Calculated properties

When SrPdAg4 (P-6m2) (-2% biaxial strain in the (10-10) plane) is calculated with PET-OMAD-S (machine-learned potential), the lowest optical phonon at the zone centre (negative if imaginary) is 51.97 cm⁻¹.